DFT results

## MnFe4Ni5 (P4/m, no. 83)
PBEsol results
average volume per atom: 10.8 Å3/atom